Computed values

W$_2$Mo$_3$Se$_{10}$, two-dimensional crystal / DFT (PBEsol) / electron affinity: 3.69 eV